Simulation summary

Task: estimate the r²SCAN result for X1-Nd2SiO5.
Answer: RMS atomic displacement (O, a axis, 298 K) 0.085 Å, root-mean-square displacement of oxygen atoms along b at 298 K 0.090 Å and u_rms of O along c at 298 K 0.084 Å

Q: What does r2SCAN + spin-orbit coupling give for negative charge carriers (e⁻) in monoclinic magnesium cadmium telluride (MgCd2Te3) [Cc]?
A: The maximum power factor per unit relaxation time (PF/τ) at 300 K is 1.5 ×10¹⁰ W/(m K² s), the maximum power factor per unit relaxation time (PF/τ) at 600 K is 4.0 ×10¹⁰ W/(m K² s) and the maximum power factor per unit relaxation time (PF/τ) at 900 K is 7.1 ×10¹⁰ W/(m K² s).

Task: estimate the r2SCAN + spin-orbit coupling result for negative charge carriers (e⁻) in monoclinic Li4Ca3Si2N6 [C2/m].
Answer: thermoelectric power at 600 K and a carrier density of 1e+18 cm⁻³ -586 μV K⁻¹, thermoelectric power at 600 K and a carrier density of 1e+19 cm⁻³ -388 μV K⁻¹, thermoelectric power at 600 K and a carrier density of 1e+20 cm⁻³ -197 μV K⁻¹ and thermoelectric power at 600 K and a carrier density of 1e+21 cm⁻³ -55 μV K⁻¹

Q: What does r²SCAN give for Ag2MnGeS4 [I-4] (at 300 K)?
A: The frequency ω at which the normalized cumulative κL of 100 nm grains reaches 50% is 37 1/cm and the frequency ω at which the normalized cumulative κL of 100 nm grains reaches 90% is 138 1/cm.

Task: estimate the r²SCAN result for PbFCl-type HoSF (temp. 300 K).
Answer: frequency at 50% cumulative lattice thermal conductivity 66 1/cm and frequency at 90% cumulative lattice thermal conductivity 222 1/cm

Task: estimate the r2SCAN+rVV10 result for hexagonal WTeSe [P-6m2] (temp. 300 K).
Answer: median group velocity vg of the heat carriers in the direction of maximum thermal conductivity 1.9 km s⁻¹ and median relaxation time of heat-carrying phonons along the highest-κ direction 41 ps

Q: What does r2SCAN+U give for trigonal SrCrAsO6 [P312] (temp. 300 K)?
A: The cubic anharmonicity of the forces at classical thermal amplitudes as a percentage of the harmonic term is 14, the percent of heat-carrying phonon scattering due to four-phonon processes is 4 and the off-diagonal contribution to lattice thermal conductivity in percent is 8.

Q: What does r²SCAN give for monoclinic SrMo2O4(AsO4)2 [P21/c] (remark: without LO-TO splitting)?
A: The ω_max(Γ) is 1000 1/cm.